Simulation summary

Crystal, Space group, Method, Permittivity at 633 nm (ε1), Permittivity at 633 nm (ε2)
LaPdZnAl₂, #44, DFT-r2SCAN, -7.1, 15
quadruple perovskite AgCu₃V₄O₁₂, -, DFT-r2SCAN, 4.8, 8.7
W₃Mo₁₃, #38, DFT-r2SCAN, 4.1, 31
YCo₃Zn₂, #191, DFT-r2SCAN, -3.5, 18
TiCoRuGe, #216, DFT-r2SCAN, 16, 12
Mg₆IrPt₅, #10, DFT-r2SCAN, -12, 17
Sr2Pd3AuSb4, P-4m2, DFT-r2SCAN, -4.2, 7.9
Sc₂PTe, #194, DFT-r2SCAN, 7.9, 14
Zr5AuZn4, P4/mmm, DFT-r2SCAN, 1.5, 24
YCo₂P₂, #164, DFT-r2SCAN, -3.9, 15
Sc₄SeS₃, #194, DFT-r2SCAN, -8.5, 4.1
RhRuTe₆, #2, r2SCAN+rVV10, 9.5, 24
Y₈InSb₃Te₄, #166, r2SCAN+rVV10, 6.8, 6.4
Ba4Bi5As2, P2/m, r2SCAN+rVV10, -3.5, 10
PdAuBi6, R-3, r2SCAN+rVV10, -19, 24
Ca₂PtGe₃, #191, DFT-r2SCAN, 11, 14
Ti₂AuC, #166, DFT-r2SCAN, 1.9, 8.9
CaRh₂PdC, #123, DFT-r2SCAN, -1.5, 21
Y₆Ag₅Bi, #71, DFT-r2SCAN, -1.9, 12
Ba6PdAg5, Cmmm, DFT-r2SCAN, 7.3, 9.7
MgCu₈Ga₃, #156, DFT-r2SCAN, -22, 23
La₆Bi₂ON, #225, r2SCAN+rVV10, -0.41, 7.4
Mn₃Zn₅, #65, DFT-r2SCAN, -6.3, 24
ScCuAgGa, F-43m, DFT-r2SCAN, 2.6, 24